AlGeO5Y [Pbam], neutral vacancy on the Ge sublattice (V_Ge), under germanium-rich conditions by DFT-r2SCAN -> change in total magnetic moment 0.0 μB